Simulation summary

| Crystal | Symmetry | System | Functional | Result |
|---|---|---|---|---|
| Sn3Ge7Si2 | C2 | neutral Ge-on-Si antisite, 36-atom cell | optB88-vdW | mean density of states in a window of roughly ±0.4 eV centred on E$_F$ 0.070 states/eV per atom |
| MgBeZn$_2$Te$_4$(11-20) surface | P3m1 | 6.4 Å film | HSE06 | γ$_{surf}$ 0.25 J m-2 |
| YHOS(010) surface | P2$_1$/m | 9.7 Å film | MACE-MPA-0 (machine-learned potential) | γ$_{surf}$ 0.70 J m-2 |
| cesium tetrafluoroantimonate(III) | C2 | O substituting for F (OF) (1-fold site), 1 in 16 | PBEsol | substitutional energy 2.47 eV |
| TaPt3Ni | C2/c | (001) surface, 6.7 Å film | HSE06 | E$_{vac}$ − E$_F$ 5.12 eV |
| MoNiP | P-62m | - | LDA | mean density of states in a window of roughly ±0.4 eV centred on E$_F$ 0.667 states/eV per atom |
| Ti$_2$Pd$_3$(110) surface | Cmcm | 17.8 Å film | r2SCAN | γ$_{surf}$ 1.84 J m-2 |
| MgSc$_5$Zn$_4$ | P4/mmm | - | PET-OMat-S (machine-learned potential) | c$_{44}$ 59.09 GPa; ν (Hill average) 0.270; aggregate compressional wave velocity V$_P$ 5.112 km s⁻¹; aggregate shear-wave velocity V$_S$ 2.869 km s⁻¹; θ$_D$^el 351.6 K |
| V4WRu | Cmmm | - | r2SCAN | theoretical band gap 0.00 eV |
| HfZrC(11-20) surface | P3m1 | 8.2 Å film | r2SCAN | theoretical band gap 0.00 eV |
| Ga$_4$NP$_2$Sb | P3m1 | - | r²SCAN+SOC | mean density of states in a window of roughly ±0.4 eV centred on E$_F$ 0.097 states/eV per atom |
| HfZrAg | P4/nmm | - | r2SCAN | E$_f$ -0.03 eV/atom |